Computed values

According to rev-vdW-DF2, Sn6As5P [Cm] (remark: doubtful: it includes the strain energy of another functional's geometry) has an energy of mixing from SnP and SnAs in the C2/m structure of 2.146 meV/atom.